First-principles data

When Y2Te3 in R-3c, no. 167 is calculated with DFT (r2SCAN), the density ρ is 5.187 g/cc, the mean nearest-neighbor separation is 3.059 Å, the a is 7.685 Å, the lattice constant c is 21.05 Å and the ⟨d⟩ from the Y site to its 6 NNs is 3.084 Å.
We ran DFT (r2SCAN) on CaCu2SiS4 in I-42m, no. 121 and found that its density ρ is 3.435 g/cc, its mean nearest-neighbor separation is 2.257 Å, its a is 5.896 Å, its lattice constant c is 8.997 Å and its ⟨d⟩ from the Ca site to its 4 NNs is 2.755 Å.